First-principles data

fluorinated monoclinic ZrO2(-111), with 18.0 F per nm², etch step *ZrF4 + HF(g) → *ZrF4-F + H (on 1 O) (HF splitting its H-F bond), at a site with one Zr that starts bonded to O at 1.97, O at 1.99, O at 2.24, F at 2.02, F at 2.07, F at 2.16 and F at 2.36 Å, 1.33 nm² cell | r2SCAN+rVV10 (remark: not checked against measurements; an adsorbed atom ends beneath the surface; other bonds change too; the surface is metastable, as it has a lower form) | ΔE_min of the same dissociation, separated reactants → lowest product found, any bonding: 0.02 eV
hydroxylated hexagonal La2O3(0001), with 10.0 OH per nm², etch step HCl(g) → Cl (on 2 La) + H (on 1 OH) (HCl splitting its H-Cl bond, starting over La and O), 1.20 nm² cell | RPBE//r2SCAN+rVV10 (remark: not checked against measurements; other bonds change too; the surface has many forms, and lower ones may exist; the surface is metastable, as it has a lower form) | ΔE_min of the same dissociation, separated reactants → lowest product found, any bonding: -1.52 eV
bare monoclinic HfO2(-111), etch step SF6(g) → 3 F (each on 1 Hf) + SF3 (near the surface, with no covalent bond to it), where the SF3 is held as a cation (SF6 breaking its S-F bond), 1.31 nm² cell | r2SCAN+rVV10 (remark: not checked against measurements) | net energy change ΔE from infinitely separated reactants to the lowest-energy product structure found for the same dissociation (whether or not bonded as in the equation): -2.13 eV
bare 4H-SiC(11-20), etch step CH3F(g) → CH3 (on 1 Si) + F (on 1 Si) (CH3F breaking its C-F bond), 1.07 nm² cell | RPBE//r2SCAN+rVV10 (remark: not checked against measurements) | net energy change ΔE from infinitely separated reactants to the lowest-energy product structure found for the same dissociation (whether or not bonded as in the equation): -3.43 eV